DFT results

formula, symmetry, method, result
Cs4CeF7, C2/m, r²SCAN+U, mean Bader charge (Cs) 0.90 e; mean Bader charge (Ce) 2.29 e; mean Bader charge (F) -0.84 e
Mg8Ni4B, Fd-3m, r2SCAN, interband ε2 (0.5 eV) 117; interband ε2 (0.75 eV) 42; interband ε2 (1 eV) 35; interband ε2 (1.25 eV) 39; interband ε2 (1.5 eV) 36; interband ε2 (2 eV) 26
Ti6Co5Zn, No. 71, r2SCAN, net magnetic moment 0.36 μB/atom
Cs3Ca2US6, No. 12, r²SCAN+rVV10, net magnetic moment 0.08 μB/atom
Nd3Ni2Sn7, No. 65, r2SCAN, width of hyperbolic range 0.00 eV; mean interband ε2 from 800 to 2500 nm 46
Sc3RhAl3Si2, No. 189, r2SCAN, field gradient Vzz (Al) -2.30 ×10²¹ V/m²; field gradient's asymmetry (Al) 0.57; quadrupole coupling size (Al) 8.16 MHz; highest NQR line (Al) 2.32 MHz; field gradient Vzz (Si) -2.04 ×10²¹ V/m²; field gradient's asymmetry (Si) 0.00
ScNiRhAl, No. 216, r2SCAN, mean Bader basin volume (Sc) 9.5 Å³; mean Bader basin volume (Ni) 16.4 Å³; mean Bader basin volume (Rh) 23.1 Å³; mean Bader basin volume (Al) 8.2 Å³
Cu2AuAl, No. 59, r2SCAN, permittivity at 633 nm (ε1) -15; permittivity at 633 nm (ε2) 8.1